Computed values

Formula, Space group, System, Method, Remark, Result
monoclinic HfO2, P21/c, "Mg on Hf's site next to Y on Hf's site, in its lowest form at each charge", r²SCAN, the supercell may bias an open shell's anisotropy; not checked against measurements, "formation energy sensitivity to equibiaxial tensile strain in the (001) plane for the defect with charge 0, ∂E_form/∂ε -104 meV/%; formation energy change per unit tensile strain under [100] uniaxial stress, defect charge 0 -82 meV/%"
clean CoSi₂(111) surface with Si–Co–Si trilayer termination, -, "I atom (bonded to Co and Si of the surface) of reacted HfI4 (split into HfI3 (on Co and Si) and I (on Co and Si)), adsorbate coverage of 0.91 per nm²", r2SCAN on r2SCAN+rVV10 geometries, other products may be lower, "I Bader charge (ground state) -0.30 e; Bader charge on core-ionised I, counting the hole's positive charge 0.06 e; ΔN_Bader of the adsorbate (core-hole state minus ground state, overestimates charge transfer) 0.71"
(010) slab in vacuum with 9 cation layers cleaved from bulk θ-Al₂O₃ (space group C2/m), -, "Miller indices referred to a 11.8 × 2.9 × 5.6 Å cell, clean surface", r2SCAN+rVV10, the same calculation in HSE06 missed its lab check; the k-mesh can miss a band edge, ionization energy from the bulk VBM averaged over both surfaces 8.51 eV
zinc orthostannate (Zn₂SnO₄), P4₁22, "B dopant on an O site (BO), occupying Wyckoff position 8d, a site with 2 Zn and 2 Sn contacts averaging 2.11 Å", r²SCAN, -, "nearest-neighbour B–O distance, charge state +5 1.39 Å; distance of the B atom from the lattice site, charge +5 1.97 Å; nearest-neighbour B–O distance, charge state +3 1.37 Å; distance of the B atom from the lattice site, charge +3 2.61 Å"
amorphous SiO2 with 4.1 F per nm², -, "etch step (*O)2SiF2 + CF3(g) → (*O)SiF2• + *OCF3 (CF3• breaking the Si-O back bond, from the O side; once the site has reacted with 1 HF), at a site where one Si atom starts bonded to F at 1.56, F at 1.57, O at 1.60, O at 1.60 Å, 1.45 nm² cell", r2SCAN+rVV10, "this method missed its lab check on barriers; one patch of a glass that a learned potential made; one site of one small amorphous model; semilocal DFT tends to lower or remove radicals' barriers; the surface is metastable, as it has a lower form", "barrier height measured from the adsorbed state 3.55 eV; barrier height for the reverse reaction 2.23 eV; overall activation energy, taken as the largest climb from any state to a later one 3.55 eV"
CuAu-I ordered InGaAs₂, P4̄m2, "complex of a missing In atom and a Sn dopant on an In site (VIn–SnIn), In and Ga in alternate (001) planes (the real alloy is mostly random), charge -2, atom: As with 2 Ga at 2.49 to 2.50 Å and 1 Sn at 2.61 Å, 2.2 Å from the defect", PBEsol ΔSCF on r2SCAN geometries, such values missed their lab check; one k-point can split like atoms by about 0.3 eV, As 3d BE shift vs. pristine crystal -0.48 eV
reaction WO2Cl2(g) + H2O(g) → W(s) + 3/2 O2(g) + 2 HCl(g), -, -, optB88-vdW//rev-vdW-DF2, "this method missed its lab check, putting depositions too far uphill", ΔE_rxn (electronic) 8.30 eV; Gibbs free energy change at 200 °C for gaseous reactants and products each at 1 bar 7.22 eV; Gibbs free energy change at 300 °C for gaseous reactants and products each at 1 bar 7.03 eV; Gibbs free energy change at 400 °C for gaseous reactants and products each at 1 bar 6.85 eV
"Ir(111)-(2×2)-O (θ = 1/4, fcc sites)", -, "surface Ir atom (bonded to 9 Ir, and to Si of the adsorbate; 1.2 Å below the adsorbate-free surface's top heavy atom) beside reacted SiH3(NEt2) (split into C4H11NSi (on Ir and O), OH (with O from the slab, with no bond to the surface) and H (on Ir)), adsorbate coverage of 0.98 per nm²", r2SCAN on r2SCAN+rVV10 geometries, other products may be lower, "Ir Bader charge (ground state) -0.61 e; Bader charge on core-ionised Ir, counting the hole's positive charge -0.72 e"